Computed values

bare TiN(100) vs. amorphous SiO2 (4.1 OH nm⁻²), initial uptake of (benzene)(1,3-cyclohexadiene)ruthenium after the inhibitor acetic acid (100 Pa; a full layer wherever it stays), at 10 Pa precursor by transition-state theory on rev-vdW-DF2//r2SCAN+rVV10 (no better than guessing on published processes) (remark: this method missed its lab check on sticking probabilities; first steps on ideal surfaces, not a film's selectivity; one patch of a glass that a learned potential made; the slab has a lower form; this approach missed its lab check on selectivity; uptake on SiO2 may be too low; uptake on TiN(100) is rough) => log₁₀ of the uptake-rate ratio of TiN(100) to SiO2 at 150 °C -24.9